Computed values

At the transition-state theory with Eckart tunneling on ωB97M-V//ωB97X-D3(BJ) level, the gas-phase ligand exchange Cu(dmap)2 + Al(CH3)3 → Cu(dmap)(CH3) + Al(dmap)(CH3)2 (dmap: 1-dimethylamino-2-propoxide) (remark: not checked against measurements; overstated, as the saddle lies below the reactants; the pair may be trapped as a complex) shows a log10 of the rate constant in cm³ molecule⁻¹ s⁻¹ (100 °C, high-pressure limit) of -9.7, a log10 of the rate constant in cm³ molecule⁻¹ s⁻¹ (200 °C, high-pressure limit) of -10.8, a log10 of the rate constant in cm³ molecule⁻¹ s⁻¹ (300 °C, high-pressure limit) of -11.8 and a log10 of the rate constant in cm³ molecule⁻¹ s⁻¹ (400 °C, high-pressure limit) of -12.4. At the transition-state theory with Eckart tunneling on PW6B95-D3(BJ)//ωB97X-D3(BJ) level, the homogeneous gas reaction RhH(CO)<sub>4</sub> + F → Rh(CO)<sub>4</sub> + HF (abstraction by F) (remark: not checked against measurements; in ωB97M-V at 300 °C it's limited by collisions, so only an upper bound; overstated, as the saddle lies below the reactants) shows a log10 of the rate constant in cm³ molecule⁻¹ s⁻¹ (100 °C, high-pressure limit) of -9.3, a log10 of the rate constant in cm³ molecule⁻¹ s⁻¹ (200 °C, high-pressure limit) of -9.2, a log10 of the rate constant in cm³ molecule⁻¹ s⁻¹ (300 °C, high-pressure limit) of -9.2 and a log10 of the rate constant in cm³ molecule⁻¹ s⁻¹ (400 °C, high-pressure limit) of -9.1. At the transition-state theory with Eckart tunneling on PW6B95-D3(BJ)//ωB97X-D3(BJ) level, the gas-phase protolysis Ni(CH2CHCH2)Cp + CH3CH2OH → Ni(CH2CHCH2)(CH3CH2O) + CpH (remark: the same calculation in ωB97M-V missed its lab check on rates) shows a log10 of the rate constant in cm³ molecule⁻¹ s⁻¹ (100 °C, high-pressure limit) of -27.8, a log10 of the rate constant in cm³ molecule⁻¹ s⁻¹ (200 °C, high-pressure limit) of -24.9, a log10 of the rate constant in cm³ molecule⁻¹ s⁻¹ (300 °C, high-pressure limit) of -23.1 and a log10 of the rate constant in cm³ molecule⁻¹ s⁻¹ (400 °C, high-pressure limit) of -21.8. According to transition-state theory with Eckart tunneling on PW6B95-D3(BJ)//ωB97X-D3(BJ), the vapor-phase ligand metathesis of MoOF<sub>4</sub> with TiCl<sub>4</sub> giving MoOClF<sub>3</sub> and TiCl<sub>3</sub>F (remark: not checked against measurements; part of the path wasn't followed, so the barrier may be higher) has a log10 of the rate constant in cm³ molecule⁻¹ s⁻¹ (100 °C, high-pressure limit) of -17.1, a log10 of the rate constant in cm³ molecule⁻¹ s⁻¹ (200 °C, high-pressure limit) of -16.5, a log10 of the rate constant in cm³ molecule⁻¹ s⁻¹ (300 °C, high-pressure limit) of -16.1 and a log10 of the rate constant in cm³ molecule⁻¹ s⁻¹ (400 °C, high-pressure limit) of -15.8. At the transition-state theory with Eckart tunneling on PBE0-D3(BJ)//ωB97X-D3(BJ) level, the gas-phase reaction Co(acac)2 + O → Co(CH<sub>3</sub>C(O)CHC(CH<sub>2</sub>)O)(acac) + OH (acac: acetylacetonate) (remark: not checked against measurements; the pair may be trapped as a complex) shows a log10 of the rate constant in cm³ molecule⁻¹ s⁻¹ (100 °C, sextet path, high-pressure limit) of -12.7, a log10 of the rate constant in cm³ molecule⁻¹ s⁻¹ (200 °C, sextet path, high-pressure limit) of -12.6, a log10 of the rate constant in cm³ molecule⁻¹ s⁻¹ (300 °C, sextet path, high-pressure limit) of -12.5 and a log10 of the rate constant in cm³ molecule⁻¹ s⁻¹ (400 °C, sextet path, high-pressure limit) of -12.4. According to transition-state theory with Eckart tunneling on ωB97M-V//ωB97X-D3(BJ), the gas-phase insertion pathway from SiH(CH<sub>3</sub>)<sub>3</sub> + SiCl<sub>2</sub> to CH<sub>3</sub>SiH(CH<sub>3</sub>)SiCl<sub>2</sub>CH<sub>3</sub> (remark: this method missed its lab check on rates; may be far slower at low pressure) has a log10 of the rate constant in cm³ molecule⁻¹ s⁻¹ (100 °C, high-pressure limit) of -30.5, a log10 of the rate constant in cm³ molecule⁻¹ s⁻¹ (200 °C, high-pressure limit) of -27.3, a log10 of the rate constant in cm³ molecule⁻¹ s⁻¹ (300 °C, high-pressure limit) of -25.1 and a log10 of the rate constant in cm³ molecule⁻¹ s⁻¹ (400 °C, high-pressure limit) of -23.6. At the transition-state theory with Eckart tunneling on r2SCAN-D4//ωB97X-D3(BJ) level, the gas-phase protolysis Ru(CH2CHCH2)2(cod) + HCOOH → Ru(CH2CHCH2)(HCOO)(cod) + CH3CHCH2 (cod: 1,5-cyclooctadiene) (remark: the same calculation in ωB97M-V missed its lab check on rates; part of the path wasn't followed, so the barrier may be higher; a far lower saddle may exist) shows a log10 of the rate constant in cm³ molecule⁻¹ s⁻¹ (100 °C, high-pressure limit) of -18.4, a log10 of the rate constant in cm³ molecule⁻¹ s⁻¹ (200 °C, high-pressure limit) of -17.7, a log10 of the rate constant in cm³ molecule⁻¹ s⁻¹ (300 °C, high-pressure limit) of -17.2 and a log10 of the rate constant in cm³ molecule⁻¹ s⁻¹ (400 °C, high-pressure limit) of -16.7. According to transition-state theory with Eckart tunneling on CCSD(T)//ωB97X-D3(BJ), the homogeneous gas reaction In(CH<sub>3</sub>)<sub>3</sub> + O → In(CH<sub>2</sub>)(CH<sub>3</sub>)<sub>2</sub> + OH (abstraction by O) (remark: this method's rates of abstraction were about tenfold off measurements; in ωB97M-V at 300 °C it's limited by collisions, so only an upper bound; overstated, as the saddle lies below the reactants; the pair may be trapped as a complex; its basis overbinds saddles with such heavy atoms, so the barrier is probably too low) has a log10 of the rate constant in cm³ molecule⁻¹ s⁻¹ (100 °C, high-pressure limit) of -9.2, a log10 of the rate constant in cm³ molecule⁻¹ s⁻¹ (200 °C, high-pressure limit) of -9.2, a log10 of the rate constant in cm³ molecule⁻¹ s⁻¹ (300 °C, high-pressure limit) of -9.2 and a log10 of the rate constant in cm³ molecule⁻¹ s⁻¹ (400 °C, high-pressure limit) of -9.1. According to transition-state theory with Eckart tunneling on r2SCAN-D4//ωB97X-D3(BJ), the vapor-phase ligand metathesis of SiHCl(CH<sub>3</sub>)<sub>2</sub> with BH<sub>3</sub> giving SiH<sub>2</sub>ClCH<sub>3</sub> and BH<sub>2</sub>CH<sub>3</sub> (remark: not checked against measurements) has a log10 of the rate constant in cm³ molecule⁻¹ s⁻¹ (100 °C, high-pressure limit) of -19.6, a log10 of the rate constant in cm³ molecule⁻¹ s⁻¹ (200 °C, high-pressure limit) of -18.5, a log10 of the rate constant in cm³ molecule⁻¹ s⁻¹ (300 °C, high-pressure limit) of -17.7 and a log10 of the rate constant in cm³ molecule⁻¹ s⁻¹ (400 °C, high-pressure limit) of -17.2. According to transition-state theory with Eckart tunneling on ωB97M-V//ωB97X-D3(BJ), gas-phase abstraction from Ga(C<sub>2</sub>H<sub>5</sub>)<sub>3</sub> by CH<sub>3</sub> to form Ga(C<sub>2</sub>H<sub>4</sub>)(C<sub>2</sub>H<sub>5</sub>)<sub>2</sub> and CH<sub>4</sub> has a log10 of the rate constant in cm³ molecule⁻¹ s⁻¹ (100 °C, high-pressure limit) of -18.7, a log10 of the rate constant in cm³ molecule⁻¹ s⁻¹ (200 °C, high-pressure limit) of -17.7, a log10 of the rate constant in cm³ molecule⁻¹ s⁻¹ (300 °C, high-pressure limit) of -16.9 and a log10 of the rate constant in cm³ molecule⁻¹ s⁻¹ (400 °C, high-pressure limit) of -16.3. According to transition-state theory with Eckart tunneling on PW6B95-D3(BJ)//ωB97X-D3(BJ), the gas-phase formation of B(NH<sub>2</sub>)<sub>3</sub> and HBr from BBr(NH<sub>2</sub>)<sub>2</sub> and NH<sub>3</sub> by protonolysis (remark: the same calculation in ωB97M-V missed its lab check on rates) has a log10 of the rate constant in cm³ molecule⁻¹ s⁻¹ (100 °C, high-pressure limit) of -16.8, a log10 of the rate constant in cm³ molecule⁻¹ s⁻¹ (200 °C, high-pressure limit) of -16.0, a log10 of the rate constant in cm³ molecule⁻¹ s⁻¹ (300 °C, high-pressure limit) of -15.6 and a log10 of the rate constant in cm³ molecule⁻¹ s⁻¹ (400 °C, high-pressure limit) of -15.2. According to transition-state theory with Eckart tunneling on PBE0-D3(BJ)//ωB97X-D3(BJ), the gas-phase protolysis ScCp2Cl + HCOOH → Sc(HCOO)CpCl + CpH (remark: the same calculation in ωB97M-V missed its lab check on rates; overstated, as the saddle lies below the reactants) has a log10 of the rate constant in cm³ molecule⁻¹ s⁻¹ (100 °C, high-pressure limit) of -13.2, a log10 of the rate constant in cm³ molecule⁻¹ s⁻¹ (200 °C, high-pressure limit) of -13.7, a log10 of the rate constant in cm³ molecule⁻¹ s⁻¹ (300 °C, high-pressure limit) of -14.0 and a log10 of the rate constant in cm³ molecule⁻¹ s⁻¹ (400 °C, high-pressure limit) of -14.1. According to transition-state theory with Eckart tunneling on PBE0-D3(BJ)//ωB97X-D3(BJ), the gas-phase reaction HN(CH3)2 + SiCl(OSiH3)3 → HCl + Si(OSiH3)3(N(CH3)2) (second reactant: a molecular model of a chloride; surface modeled: silica) (remark: not checked against measurements; overstated, as the saddle lies below the reactants) has a log10 of the rate constant in cm³ molecule⁻¹ s⁻¹ (100 °C, high-pressure limit) of -17.9, a log10 of the rate constant in cm³ molecule⁻¹ s⁻¹ (200 °C, high-pressure limit) of -17.5, a log10 of the rate constant in cm³ molecule⁻¹ s⁻¹ (300 °C, high-pressure limit) of -17.3 and a log10 of the rate constant in cm³ molecule⁻¹ s⁻¹ (400 °C, high-pressure limit) of -17.0. According to transition-state theory with Eckart tunneling on PW6B95-D3(BJ)//ωB97X-D3(BJ), the gas-phase abstraction Sc(Me-amd)Cp2 + CH3 → Sc(CH3NC(CH3)NCH2)Cp2 + CH4 (Me-amd: N,N'-dimethylacetamidinate) (remark: not checked against measurements) has a log10 of the rate constant in cm³ molecule⁻¹ s⁻¹ (100 °C, high-pressure limit) of -16.1, a log10 of the rate constant in cm³ molecule⁻¹ s⁻¹ (200 °C, high-pressure limit) of -15.7, a log10 of the rate constant in cm³ molecule⁻¹ s⁻¹ (300 °C, high-pressure limit) of -15.4 and a log10 of the rate constant in cm³ molecule⁻¹ s⁻¹ (400 °C, high-pressure limit) of -15.2. According to transition-state theory with Eckart tunneling on ωB97M-V//ωB97X-D3(BJ), the vapor-phase ligand metathesis of RuOF<sub>4</sub> with SiH(CH<sub>3</sub>)<sub>3</sub> giving RuH(O)F<sub>3</sub> and SiF(CH<sub>3</sub>)<sub>3</sub> (remark: not checked against measurements; a lower saddle may exist) has a log10 of the rate constant in cm³ molecule⁻¹ s⁻¹ (100 °C, high-pressure limit) of -17.9, a log10 of the rate constant in cm³ molecule⁻¹ s⁻¹ (200 °C, high-pressure limit) of -17.2, a log10 of the rate constant in cm³ molecule⁻¹ s⁻¹ (300 °C, high-pressure limit) of -16.7 and a log10 of the rate constant in cm³ molecule⁻¹ s⁻¹ (400 °C, high-pressure limit) of -16.4. According to transition-state theory with Eckart tunneling on ωB97M-V//ωB97X-D3(BJ), the gas-phase oxidative addition Ru(CH2CHCH2)2 + N2H4 → Ru(CH2CHCH2)2(NH2)2 (remark: this method missed its lab check on rates; spin-contaminated; may be far slower at low pressure) has a log10 of the rate constant in cm³ molecule⁻¹ s⁻¹ (100 °C, high-pressure limit) of -19.3, a log10 of the rate constant in cm³ molecule⁻¹ s⁻¹ (200 °C, high-pressure limit) of -18.4, a log10 of the rate constant in cm³ molecule⁻¹ s⁻¹ (300 °C, high-pressure limit) of -17.7 and a log10 of the rate constant in cm³ molecule⁻¹ s⁻¹ (400 °C, high-pressure limit) of -17.2. According to transition-state theory with Eckart tunneling on ωB97M-V//ωB97X-D3(BJ), the gas-phase formation of Si(OH)<sub>4</sub> and HF from SiF(OH)<sub>3</sub> and H<sub>2</sub>O by protonolysis (remark: this method missed its lab check on rates) has a log10 of the rate constant in cm³ molecule⁻¹ s⁻¹ (100 °C, high-pressure limit) of -27.9, a log10 of the rate constant in cm³ molecule⁻¹ s⁻¹ (200 °C, high-pressure limit) of -25.1, a log10 of the rate constant in cm³ molecule⁻¹ s⁻¹ (300 °C, high-pressure limit) of -23.2 and a log10 of the rate constant in cm³ molecule⁻¹ s⁻¹ (400 °C, high-pressure limit) of -21.9. At the transition-state theory with Eckart tunneling on PBE0-D3(BJ)//ωB97X-D3(BJ) level, the gas-phase ligand exchange PtH2(CH3)Cp + BH3 → PtH3Cp + BH2CH3 (remark: not checked against measurements; a lower saddle may exist; part of the path wasn't followed, so the barrier may be higher) shows a log10 of the rate constant in cm³ molecule⁻¹ s⁻¹ (100 °C, high-pressure limit) of -20.8, a log10 of the rate constant in cm³ molecule⁻¹ s⁻¹ (200 °C, high-pressure limit) of -19.2, a log10 of the rate constant in cm³ molecule⁻¹ s⁻¹ (300 °C, high-pressure limit) of -18.1 and a log10 of the rate constant in cm³ molecule⁻¹ s⁻¹ (400 °C, high-pressure limit) of -17.3. According to transition-state theory with Eckart tunneling on PBE0-D3(BJ)//ωB97X-D3(BJ), the gas-phase formation of Hf(CH<sub>3</sub>CH<sub>2</sub>O)(CH<sub>3</sub>O)<sub>3</sub> and CH<sub>3</sub>OH from Hf(CH<sub>3</sub>O)<sub>4</sub> and CH<sub>3</sub>CH<sub>2</sub>OH by protonolysis (remark: the same calculation in ωB97M-V missed its lab check on rates; overstated, as the saddle lies below the reactants) has a log10 of the rate constant in cm³ molecule⁻¹ s⁻¹ (100 °C, high-pressure limit) of -12.4, a log10 of the rate constant in cm³ molecule⁻¹ s⁻¹ (200 °C, high-pressure limit) of -12.8, a log10 of the rate constant in cm³ molecule⁻¹ s⁻¹ (300 °C, high-pressure limit) of -13.1 and a log10 of the rate constant in cm³ molecule⁻¹ s⁻¹ (400 °C, high-pressure limit) of -13.3. According to transition-state theory with Eckart tunneling on r2SCAN-D4//ωB97X-D3(BJ), the gas-phase abstraction WOF4 + SiCl3 → WOF3 + SiCl3F (remark: not checked against measurements; strong spin-orbit coupling is left out) has a log10 of the rate constant in cm³ molecule⁻¹ s⁻¹ (100 °C, high-pressure limit) of -16.9, a log10 of the rate constant in cm³ molecule⁻¹ s⁻¹ (200 °C, high-pressure limit) of -16.5, a log10 of the rate constant in cm³ molecule⁻¹ s⁻¹ (300 °C, high-pressure limit) of -16.2 and a log10 of the rate constant in cm³ molecule⁻¹ s⁻¹ (400 °C, high-pressure limit) of -15.9. At the transition-state theory with Eckart tunneling on ωB97M-V//ωB97X-D3(BJ) level, the gas-phase protolysis Pt(CH3)(cod)I + HI → Pt(cod)I2 + CH4 (cod: 1,5-cyclooctadiene) (remark: this method missed its lab check on rates) shows a log10 of the rate constant in cm³ molecule⁻¹ s⁻¹ (100 °C, high-pressure limit) of -22.8, a log10 of the rate constant in cm³ molecule⁻¹ s⁻¹ (200 °C, high-pressure limit) of -21.0, a log10 of the rate constant in cm³ molecule⁻¹ s⁻¹ (300 °C, high-pressure limit) of -19.9 and a log10 of the rate constant in cm³ molecule⁻¹ s⁻¹ (400 °C, high-pressure limit) of -19.0. According to transition-state theory with Eckart tunneling on r2SCAN-D4//ωB97X-D3(BJ), the gas-phase formation of MoO(OH)<sub>3</sub>Cl and HCl from MoO(OH)<sub>2</sub>Cl<sub>2</sub> and H<sub>2</sub>O by protonolysis (remark: the same calculation in ωB97M-V missed its lab check on rates) has a log10 of the rate constant in cm³ molecule⁻¹ s⁻¹ (100 °C, high-pressure limit) of -13.6, a log10 of the rate constant in cm³ molecule⁻¹ s⁻¹ (200 °C, high-pressure limit) of -13.6, a log10 of the rate constant in cm³ molecule⁻¹ s⁻¹ (300 °C, high-pressure limit) of -13.6 and a log10 of the rate constant in cm³ molecule⁻¹ s⁻¹ (400 °C, high-pressure limit) of -13.6. At the transition-state theory with Eckart tunneling on r2SCAN-D4//ωB97X-D3(BJ) level, the gas-phase abstraction Ni(Me-amd)2 + CH3 → Ni(CH3NC(CH2)NCH3)(Me-amd) + CH4 (Me-amd: N,N'-dimethylacetamidinate) (remark: not checked against measurements) shows a log10 of the rate constant in cm³ molecule⁻¹ s⁻¹ (100 °C, high-pressure limit) of -15.7, a log10 of the rate constant in cm³ molecule⁻¹ s⁻¹ (200 °C, high-pressure limit) of -15.3, a log10 of the rate constant in cm³ molecule⁻¹ s⁻¹ (300 °C, high-pressure limit) of -14.9 and a log10 of the rate constant in cm³ molecule⁻¹ s⁻¹ (400 °C, high-pressure limit) of -14.6. At the transition-state theory with Eckart tunneling on PBE0-D3(BJ)//ωB97X-D3(BJ) level, the gas-phase protolysis Si(OCH3)4 + HBr → SiBr(OCH3)3 + CH3OH (remark: the same calculation in ωB97M-V missed its lab check on rates) shows a log10 of the rate constant in cm³ molecule⁻¹ s⁻¹ (100 °C, high-pressure limit) of -23.5, a log10 of the rate constant in cm³ molecule⁻¹ s⁻¹ (200 °C, high-pressure limit) of -21.4, a log10 of the rate constant in cm³ molecule⁻¹ s⁻¹ (300 °C, high-pressure limit) of -20.0 and a log10 of the rate constant in cm³ molecule⁻¹ s⁻¹ (400 °C, high-pressure limit) of -19.0.